Calculated properties

Crystal, Space group, Case, Method, Nearest Ar–Ti separation [Å], Nearest Ar–Si separation [Å], Distance from Ar to the nearest ideal Si lattice site (vacant) [Å]
TiSi2, Cmcm, "Ar migration by the interstitial mechanism, on the way Ar takes a site of Si and pushes that atom out, at the highest saddle for diffusion along [001], Ar next to 2 Ti and 8 Si, host Si displaced off the lattice sites", r2SCAN, 2.43, 2.55, 0.92